According to r2SCAN+rVV10 on rev-vdW-DF2 geometries, an ordered monolayer of the phosphonic acid C12H11O3P (R-PO(OH)2 → RPO3H* + ½ H2, R = biphenyl-4-yl) on unmodified copper (100) (grafting density 4.51 molecules/nm², 2 per simulation cell) (remark: not checked against measurements) has a ΔE$_{rxn}$ per molecule (vs uncoated surface + gas, negative if favourable) of -2.69 eV and a work function of the surface without the monolayer of 4.65 eV.
At the rev-vdW-DF2 level, an ordered monolayer of the phosphonic acid C8H19O3P (R-PO(OH)2 → RPO3* + H2, R = octyl) on bare Au(111) (3.92 molecules per nm², 2 per cell) (remark: not checked against measurements; without the herringbone reconstruction) shows a ΔE$_{rxn}$ per molecule (vs uncoated surface + gas, negative if favourable) of 0.63 eV, an energy change per unit area on reaction of the gas with the uncoated surface (negative if energy is released) of 2.5 eV/nm² and a work function of the surface without the monolayer of 5.49 eV.
At the BEEF-vdW on rev-vdW-DF2 geometries level, an ordered monolayer of the carboxylic acid C9H18O2 (R-COOH → RCOO* + H*, R = octyl, H* on a surface anion) on TiO$_2$(101) (anatase, clean surface) (grafting density 2.58 molecules/nm², 1 per simulation cell) (remark: not checked against measurements) shows a ΔE$_{rxn}$ per molecule (vs uncoated surface + gas, negative if favourable) of -1.40 eV.
According to BEEF-vdW on rev-vdW-DF2 geometries, an ordered monolayer of the sulfonic acid C8H18O3S (R-SO3H → RSO3* + ½ H2, R = octyl) on unmodified ruthenium (0001) (grafting density 4.54 molecules/nm², 2 per simulation cell) (remark: not checked against measurements) has a ΔE$_{rxn}$ per molecule (vs uncoated surface + gas, negative if favourable) of -1.78 eV and a work function of the surface without the monolayer of 5.23 eV.
At the optB88-vdW on rev-vdW-DF2 geometries level, an ordered monolayer of the carboxylic acid C12H24O2 (R-COOH → RCOO* + ½ H2, R = undecyl) on unmodified molybdenum (110) (grafting density 4.77 molecules/nm², 1 per simulation cell) (remark: not checked against measurements; a carboxylate has bent over, and binds through its carbon too) shows a ΔE$_{rxn}$ per molecule (vs uncoated surface + gas, negative if favourable) of -3.56 eV.
According to r2SCAN+rVV10 on rev-vdW-DF2 geometries, an ordered monolayer of the alcohol C4H10O (R-OH → RO* + H*, R = butyl, H* on a surface anion) on bare monoclinic HfO$_2$(001) substrate (grafting density 3.79 molecules/nm², 1 per simulation cell) (remark: not checked against measurements) has a ΔE$_{rxn}$ per molecule (vs uncoated surface + gas, negative if favourable) of -2.66 eV.
According to rev-vdW-DF2, an ordered monolayer of the thiol C18H38S (R-SH → RS* + H*, R = octadecyl, H* on a surface anion) on bare monoclinic WO3(001) (1.84 molecules per nm², 1 per cell) (remark: not checked against measurements; protons moved, so the layer isn't quite the equation's product) has a ΔE$_{rxn}$ per molecule (vs uncoated surface + gas, negative if favourable) of -2.31 eV and an energy change per unit area on reaction of the gas with the uncoated surface (negative if energy is released) of -4.3 eV/nm².
According to BEEF-vdW on rev-vdW-DF2 geometries, an ordered monolayer of the carboxylic acid C19H38O2 (R-COOH → RCOO* + ½ H2, R = octadecyl) on unmodified tungsten (110) (grafting density 4.04 molecules/nm², 2 per simulation cell) (remark: not checked against measurements) has a ΔE$_{rxn}$ per molecule (vs uncoated surface + gas, negative if favourable) of -2.80 eV and a work function of the surface without the monolayer of 5.05 eV.
According to BEEF-vdW on rev-vdW-DF2 geometries, an ordered monolayer of the aminosilane C10H16F9NSi (O-H* + R-SiMe2(NMe2) → O-SiMe2R* + HNMe2, R = 1H,1H,2H,2H-perfluorohexyl) on low-cristobalite SiO$_2$(101) with single (non-geminal) silanols at an areal density of 4.9 nm⁻² (grafting density 2.45 molecules/nm², 2 per simulation cell) (remark: not checked against measurements) has a ΔE$_{rxn}$ per molecule (vs uncoated surface + gas, negative if favourable) of -1.19 eV.
According to optB88-vdW on rev-vdW-DF2 geometries, an ordered monolayer of the thiol C6H6S (R-SH → RS* + ½ H2, R = phenyl) on unmodified silver (111) (grafting density 4.63 molecules/nm², 2 per simulation cell) (remark: not checked against measurements; without the metal adatoms that real thiolates bind) has a ΔE$_{rxn}$ per molecule (vs uncoated surface + gas, negative if favourable) of -1.13 eV.
According to rev-vdW-DF2, an ordered monolayer of the thiol C2H6S (R-SH → RS* + ½ H2, R = ethyl) on unmodified tantalum (110) (grafting density 4.35 molecules/nm², 1 per simulation cell) (remark: not checked against measurements) has a ΔE$_{rxn}$ per molecule (vs uncoated surface + gas, negative if favourable) of -2.87 eV, an energy change per unit area on reaction of the gas with the uncoated surface (negative if energy is released) of -12.5 eV/nm² and a work function of the surface without the monolayer of 5.01 eV.
According to BEEF-vdW on rev-vdW-DF2 geometries, an ordered monolayer of the phosphonic acid C12H27O3P (R-PO(OH)2 → RPO3H* + ½ H2, R = dodecyl) on bare Ir(111) (5.24 molecules per nm², 1 per cell) (remark: not checked against measurements; a thicker slab probably binds a little more strongly) has a ΔE$_{rxn}$ per molecule (vs uncoated surface + gas, negative if favourable) of -1.45 eV.
At the optB88-vdW on rev-vdW-DF2 geometries level, an ordered monolayer of the thiol C12H23F3S (R-SH → RS* + ½ H2, R = 12,12,12-trifluorododecyl) on unmodified cobalt (0001) (grafting density 4.76 molecules/nm², 1 per simulation cell) (remark: not checked against measurements) shows a ΔE$_{rxn}$ per molecule (vs uncoated surface + gas, negative if favourable) of -3.05 eV.
According to optB88-vdW on rev-vdW-DF2 geometries, an ordered monolayer of the thiol C7H8S (R-SH → RS* + H*, R = benzyl, H* on a surface anion) on clean Cu$_2$O(111) (grafting density 4.84 molecules/nm², 3 per simulation cell) (remark: not checked against measurements; a non-stoichiometric surface may be more stable; the molecules pull a cation off the surface, and may etch it) has a ΔE$_{rxn}$ per molecule (vs uncoated surface + gas, negative if favourable) of -2.20 eV.
At the rev-vdW-DF2 level, an ordered monolayer of the silanetriol C6H8O3Si (O-H* + R-Si(OH)3 → O-Si(OH)2R* + H2O, R = phenyl) on β-Si$_3$N$_4$(0001) (6.0 OH/nm², 6.0 NH/nm²) (grafting density 2 molecules/nm², 1 per simulation cell) (remark: not checked against measurements; the silanes aren't cross-linked) shows a ΔE$_{rxn}$ per molecule (vs uncoated surface + gas, negative if favourable) of -0.97 eV and an energy change per unit area on reaction of the gas with the uncoated surface (negative if energy is released) of -1.9 eV/nm².
According to rev-vdW-DF2, an ordered monolayer of the sulfonic acid C18H38O3S (R-SO3H → RSO3* + H*, R = octadecyl, H* on a surface anion) on bare monoclinic ZrO$_2$($\bar{1}$11) substrate (grafting density 4.51 molecules/nm², 2 per simulation cell) (remark: not checked against measurements) has a ΔE$_{rxn}$ per molecule (vs uncoated surface + gas, negative if favourable) of -3.62 eV and an energy change per unit area on reaction of the gas with the uncoated surface (negative if energy is released) of -16.3 eV/nm².